DFT results

According to HSE06 on r2SCAN geometries, an O atom (bonded to 1 In and 2 Ga; 3.96 Å from the defect) at interstitial H (charge +1; as a hydroxyl; nearest metals Ga at 2.4 Å, In at 2.6 Å, Ga at 2.7 Å, In at 2.7 Å and Ga at 2.8 Å) in amorphous In-Ga-O with In:Ga = 2:1 (remark: such values missed their lab check; a learned potential made the glass) has a quadrupole coupling C_Q of ¹⁷O of 6.08 MHz.

At the r2SCAN+rVV10 on rescaled r2SCAN geometries level, C migration by the interstitial mechanism in Ru2Al3 (space group I4/mmm) (remark: not checked against measurements) shows a migration barrier for diffusion in three dimensions (without zero-point energy) of 1.98 eV and a migration barrier for diffusion in three dimensions (with zero-point energy from r2SCAN) of 1.96 eV.